Computed values

Crystal, System, Theory, Remark, Shortest lattice parameter of the pseudocubic cell [Å], Second-longest pseudocubic lattice parameter [Å], Longest pseudocubic lattice parameter [Å]
"Hf₀.₅Zr₀.₅O₂ + 12.5 at.% Nd (cation basis), orthorhombic Pbca, antipolar, with 3.12% of O sites empty to balance the dopant charge", "stress-free, one quasi-random Hf14Zr14Nd4O62 cell", r2SCAN+rVV10, not checked against measurements, 5.087, 5.150, 5.281
"Si-substituted Pbca Hf₀.₅Zr₀.₅O₂ (antipolar orthorhombic), Si/(all cations) = 6.25%", "stress-free, one quasi-random Hf15Zr15Si2O64 cell", r2SCAN+rVV10, not checked against measurements, 4.995, 5.062, 5.198
antipolar o-Hf₀.₅Zr₀.₅O₂ (Pbca) containing 6.25% La and 6.25% Y on a cation basis plus compensating V_O on 3.12% of the O sublattice, "stress-free, one quasi-random Hf14Zr14La2Y2O62 cell", LDA, not checked against measurements, 5.025, 5.096, 5.218
m-ZrO₂ (space group P21/c) with substitutional Gd at 6.25% of cation sites and F at 3.12% of anion sites, "stress-free, one quasi-random Zr30Gd2O62F2 cell", LDA, not checked against measurements, 5.117, 5.192, 5.269
tetragonal (P42/nmc) HfO₂ co-doped with 3.12 at.% Sc and 3.12 at.% Ta (cation basis), "stress-free, one quasi-random Hf30ScTaO64 cell", PBEsol, not checked against measurements, 5.043, 5.045, 5.169
tetragonal (P42/nmc) HfO₂ co-doped with 12.5 at.% In and 12.5 at.% Ta (cation basis), "stress-free, one quasi-random Hf24In4Ta4O64 cell", PBEsol, "not checked against measurements; the tetragonal cell is distorted, and is tetragonal only on average", 5.058, 5.060, 5.232
monoclinic (P21/c) HfO2 with Si on 3.12% of the cation sites, "stress-free, one quasi-random Hf31SiO64 cell", r2SCAN+rVV10, not checked against measurements, 5.084, 5.147, 5.291
"antipolar orthorhombic (Pbca) ZrO2 with Si on 12.5% of the cation sites, with the dopants filling adjacent cation planes in turn, normal to the polar phase's c axis", "stress-free, Zr28Si4O64 cell", LDA, not checked against measurements, 4.971, 5.003, 5.176